Computed values

[ωB97X-D3(BJ)] the transition state of the gas-phase abstraction HfF4 + GeH3 → HfF3 + GeH3F, doublet path: imaginary frequency magnitude = 39 1/cm, r_Hf–Ge (extra reactant–reactant bond) = 3.31 Å, order of the additional hafnium-germanium bond between the two reacting species from Mayer analysis = 0.26, Hirshfeld fragment charge (first reactant) = -0.31 e, net spin population on the first reactant fragment = 0.81
[r²SCAN on r²SCAN+rVV10 geometries] uncovered (0001) face of cobalt, C atom (bonded to O and 2 C, and to Co of the surface) of intact adsorbed acetone, coverage = 1.19/nm2: Bader effective charge of carbon in the ground state = 0.47 e, Bader charge on C in the core-hole state, including the charge of the hole = -0.52 e, adsorbate Bader electron gain in the core-hole state (overstates charge transfer) = 0.96
[r²SCAN+rVV10] single Fe adatom on the Mg(0001) surface (remark: this method missed its lab check on metal adatoms): adatom binding energy relative to the free atom (negative = bound) = -2.179 eV
[PBEsol on r²SCAN geometries] Zn_Zr in a-Zr41Si11N48, site-averaged (remark: not checked against measurements; a learned potential made the glass; other atoms move most in some hops; some hops don't start from their lowest state; some hops differ from the host atom's; only 2 sites gave a value; sites were chosen for an easy hop of the host's atom): vacancy-hop activation energy relative to Zr self-diffusion (migration barrier difference minus binding energy) = -1.74 eV
[PBEsol ΔSCF on r²SCAN+rVV10 geometries] bare MgO(100), C atom (in a molecule with no bond to the surface; bonded to 3 H and N; one of 6 alike) of intact adsorbed HfCp(NMe2)3, coverage 0.71 per nm² (remark: not checked against measurements): ΔE_B(C 1s) relative to C bound to one N and 3 H in gaseous (C5H5)Hf[N(CH3)2]3 = -0.35 eV
[TASK] missing nitrogen atom near the interface of Al0.5Ga0.5N coherently grown on GaN(0001), 1.6 Å deep in GaN from interface 1, the Ga-polar (0001) face of GaN in contact with Al0.5Ga0.5N, 4-fold Ga coordinated (remark: one site in one model; one charge is only metastable; the same calculation in HSE06 missed its lab check): ε(+3/+1) − E_VBM, GaN = -0.07 eV, ε(+2/+1) − E_VBM, GaN = -0.14 eV
[a mean-field microkinetic model on rev-vdW-DF2 (worse than guessing on published processes)] Ir-on-Ir(111) thermal ALD (Ir(hfac)(CO)2 → (CH3)3CNH2), doses: 10 Pa for 2 s then 100 Pa for 10 s, with 5 s purges, hfac: hexafluoroacetylacetonate (remark: this model missed its lab check; the model has no sink for the precursor's carbon, so any that stays limits growth; no growth of Ir, with solid C favoured; that may be false, as this functional puts deposition too far uphill): net Ir growth per cycle at 100 °C = 0.00 atoms/nm², net Ir growth per cycle at 200 °C = 0.00 atoms/nm², net Ir growth per cycle at 300 °C = 0.00 atoms/nm², net Ir growth per cycle at 400 °C = 0.00 atoms/nm²
[PBEsol (partly with r²SCAN force constants) + T-matrix and Boltzmann transport] wurtzite InN (P63mc), Mo on In's site, charge +3, no free-carrier scattering, 1e20 defects/cm³, averaged over directions (remark: the same calculation in r2SCAN missed its lab check on dopants that give free carriers; the defect's scattering is probably a little low; the change in the bonds probably reaches beyond the atoms calculated; from a small supercell, whose images affect the defect strongly; the host's gap nearly or wholly closes in this functional): lattice thermal conductivity κ_L at 300 K including only the force-constant perturbation of the defect = 50.2 W/mK
[ωB97X-D3(BJ)] homogeneous gas-phase protolytic reaction between MoO2Cl2 and CH3SH producing MoO2(CH3S)Cl and HCl: entropy of activation at 298 K and 1 bar (singlet pathway, from separated reactants) = -164.3 J/(mol K), ΔZPVE from the separated reactants to the singlet TS = -4.6 kJ mol⁻¹
[ωB97X-D3(BJ)] gas-phase silylation reaction Sc(N(CH3)2)3 + Si2H6 → Sc(N(CH3)2)2(SiH3) + SiH3N(CH3)2: internuclear separation of the reacting Sc–N bond in the first reactant = 2.00 Å, Mayer bond order (MBO) of the reactive Sc–N bond in the first reactant = 0.88, Hirshfeld partial charge on the Sc atom of the first reactant = 0.68 e, interatomic distance of the second reactant's Si–Si bond involved in the reaction = 2.33 Å, Mayer bond order for the Si-Si bond of the second reactant that undergoes reaction = 0.95, reaction-site Si charge in the second reactant from Hirshfeld population analysis = 0.2 e
[DD-PBE0 on HSE06 geometries] AlN, Zr substituting for Al adjacent to H at an interstitial site, charge -1, spin 1/2, about Cs symmetry, nucleus: N with 3 Al at 1.81 to 1.90 Å and 1 Zr at 2.09 Å, 2.09 Å from the atom with the most spin, mean of 2 alike: isotropic part of the nitrogen-14 hyperfine tensor = 2.99 MHz, nitrogen-14 anisotropic hyperfine parameter (A∥ − a)/2 = 1.66 MHz, quadrupolar coupling constant C_Q for nitrogen-14 = -0.87 MHz, atomic spin population (Voronoi partitioning) = 0.044 electrons
[harmonic transition-state theory on rev-vdW-DF2] the reaction Al(CH3)3* → Al(CH3)2* + CH3* on Al/Ir-terminated IrAl(110) precovered with 7.8 CH3 per nm², 1.02 nm² cell (remark: this method missed its lab check on clean surfaces' barriers; an adsorbed state may be short-lived; the surface itself rearranges; the layer rearranges into a higher form than its reference, and a lower one may exist; getting through the layer probably has a higher barrier; no saddle was found on the path): log10 k_f(200 °C) in s⁻¹ = -9.1, log10 k_f(300 °C) in s⁻¹ = -5.8, log10 k_f(400 °C) in s⁻¹ = -3.5, log10 of the site-normalized backward rate constant in s⁻¹ at unit coverages, 300 °C = 7.8
[r2SCAN] HfC (Fm-3m), Mo_i migration (remark: not checked against measurements): migration barrier in all three dimensions = 0.91 eV, highest saddle-point energy along the Mo diffusion path relative to bulk Mo = 10.67 eV
[HSE06] Si, B at a substitutional site adjacent to Ni at an interstitial site, charge 0, spin 1/2, about Cs symmetry, nucleus: Ni with 1 B at 2.10 Å and 7 Si at 2.44 to 2.77 Å, part of the defect and with the most spin (remark: not checked against measurements): NQCC of ⁶¹Ni = 79.1 MHz, asymmetry parameter η = 0.08
[HSE06 on r²SCAN geometries] non-crystalline In–Ga–Zn oxide with [In]:[Ga]:[Zn] = 1:4:1, O atom (bonded to 1 In, 1 Ga and 1 Zn; 2.89 Å from the defect) at an O vacancy (charge 0; the missing O was bonded to 2 Ga and 1 Zn; nearest metals Zn at 1.3 Å, Ga at 1.5 Å, Ga at 2.9 Å, Ga at 3.2 Å and Ga at 3.3 Å) (remark: such values missed their lab check; a learned potential made the glass): ¹⁷O quadrupole coupling constant (C_Q) = 5.18 MHz
[r²SCAN+rVV10] α-quartz SiO2(0001) with 9.7 F per nm², etch step (*O)SiF3 + CH3F(g) → *OCH3 + SiF4(g) (CH3F breaking the last Si-O back bond; once the site has reacted with 1 HF), 1.44 nm² cell (remark: not checked against measurements): binding energy of the reactant to the surface (negative if bound) = -0.29 eV
[LAK on r²SCAN geometries] amorphous ternary oxide containing gallium and zinc in a mole ratio of 2 to 1, O atom (bonded to 3 Ga; 3.87 Å from the defect) at interstitial H (charge +1; as a hydroxyl; nearest metals Ga at 2.2 Å, Ga at 2.4 Å, Ga at 2.6 Å, Ga at 3.1 Å and Zn at 3.3 Å) (remark: such values missed their lab check; a learned potential made the glass): ¹⁷O quadrupole coupling constant (C_Q) = 4.77 MHz
[r²SCAN ΔSCF on r²SCAN+rVV10 geometries] clean anatase TiO2(101), Cl atom (bonded to Ta, and to Ti of the surface; one of 2 alike) of intact adsorbed TaCl5, coverage = 0.86/nm2 (remark: not checked against measurements): core-level Cl 2p3/2 binding-energy shift relative to Cl bonded to Ta in gaseous TaCl5, a mean over 5 such atoms = -1.99 eV, initial-state term of the Cl 2p3/2 core-level binding-energy shift relative to Cl with an Ta neighbour in gaseous TaCl5, averaged over 5 such atoms = -0.77 eV, final-state part of the Cl 2p3/2 XPS binding-energy shift relative to Cl bonded to Ta in isolated TaCl5, mean over 5 such atoms = -1.22 eV
[RPBE on rescaled r²SCAN geometries] TaAs (I41md), free-standing (001) slab, 1.17 nm thick,, asymmetric slab of 8 atomic layers, ordered O adlayer (8.4 atoms/nm²) on the Ta-terminated top surface (remark: this method missed its lab check on elements' work functions): WF (avg. of top and bottom faces) = 4.97 eV
[LAK on r²SCAN geometries] amorphous In-Ga-Zn oxide (In:Ga:Zn = 3:1:2), H atom (neighbours In at 2.09 Å (which has 5 O), In at 2.14 Å (5 O), In at 2.28 Å (5 O); nearest O at 2.62 and 2.63 Å) at an O vacancy holding two H (charge 0; as two H on metals; the missing O was bonded to 4 In; nearest metals In at 2.1 Å, In at 2.2 Å, In at 2.5 Å, In at 2.5 Å and Ga at 3.6 Å) (remark: such values missed their lab check, which had only other elements; a learned potential made the glass): C_Q(²H) = 0.026 MHz, electric field gradient asymmetry parameter = 0.62
[PBEsol] W (Im-3m), ordered alloy formed by replacing 1 out of every 16 W atoms with Sn, neutral W15Sn supercell, space group Pm-3m, uniaxial tension along [100], transverse stresses relaxed: σ_true (tension, ε = 15%) = 22.5 GPa, σ_true (tension, ε = 17.5%) = 21.6 GPa
[r²SCAN+rVV10] a-Si3N4 surface (4.3 NH2 nm⁻², 4.3 NH nm⁻²), band of the antisymmetric Si-C stretch of CH3 bonded to Si (mixed with the rock of CH3 bonded to Si; the lower in wavenumber of 2 such; 2 modes per cell) at the reacting site after the step N-H* + SiMe3(NMe2) → N-SiMe3* + HNMe2, computational cell 1.2 nm² in area (remark: such values missed their lab check in r2SCAN+rVV10; one small patch, and a learned potential made the glass; the product may have lower forms): harmonic vibrational frequency of the band's lowest mode = 676 1/cm, highest harmonic normal-mode frequency within the band = 682 1/cm
[harmonic transition-state theory on RPBE//rev-vdW-DF2] reaction HI* → H* + I* on Ni-terminated δ-Ni2Si(100) (axes b < a < c) precovered with 6.7 I per nm², slab area 1.05 × 10⁻¹⁴ cm² per cell (remark: the barrier may be too high, as the path starts above the reactants' lowest state; any barrier to entering the layer is left out; the saddle is mainly another motion than the bond's breaking): log10 of the probability of reaction per impinging gas molecule at 300 °C, provided the layer does not block it = -7.8
[LAK on r²SCAN geometries] amorphous ternary oxide containing indium and zinc in a mole ratio of 1 to 3, O atom (bonded to 2 In and 2 Zn; 3.15 Å from the defect) (the higher in coupling of 2 such) at an O vacancy holding one H (charge -1; as H on metal; the missing O was bonded to 2 In and 1 Zn; nearest metals Zn at 1.9 Å, In at 2.1 Å, In at 2.2 Å, Zn at 2.6 Å and Zn at 2.9 Å) (remark: such values missed their lab check; a learned potential made the glass; it may ionize in a larger cell; metals trap two of the electrons, and in HSE06 such forms are almost never as stable as charge +1): ¹⁷O quadrupole coupling constant (C_Q) = 3.59 MHz